First-principles data

Compound & Case & Theory & Remark & Result \\
\hline
substrate-free ZrO₂ film with a thickness of 6 cation layers, cut parallel to the (010) plane of the polar Pca21 crystal & polar c axis, 2 O replaced with F (2 F per O) on each face of a 27 Å² surface cell & r2SCAN+rVV10 & not checked against measurements; it may have no barrier to the lower form; only metastable & relative polar displacement (film center/bulk, along P_bulk) 88 %; magnitude of the in-plane relative cation–anion displacement in the middle of the slab 0.254 Å; absolute out-of-plane polar displacement of the cations with respect to the anions at mid-film 0.005 Å \\
substrate-free Hf₀.₅Zr₀.₅O₂ film with a thickness of 4 cation layers, cut parallel to the (101) plane of the polar Pca21 crystal & polarization along c, alternating Hf and Zr planes, 1 F⁻ adsorbed on the positive surface and as many O replaced by F on the negative surface per 37 Å² cell & r2SCAN+rVV10 & not checked against measurements & relative polar displacement (film center/bulk, along P_bulk) 113 %; magnitude of the in-plane relative cation–anion displacement in the middle of the slab 0.238 Å; polar displacement Δz (cation minus anion) in the central layers of the slab, toward the positive surface 0.229 Å \\
substrate-free HfO₂ film with a thickness of 5 cation layers, cut parallel to the (100) plane of the polar Pca21 crystal & polar axis along c, clean surfaces & r2SCAN+rVV10 & not checked against measurements & relative polar displacement (film center/bulk, along P_bulk) 79 %; magnitude of the in-plane relative cation–anion displacement in the middle of the slab 0.226 Å; absolute out-of-plane polar displacement of the cations with respect to the anions at mid-film 0.000 Å \\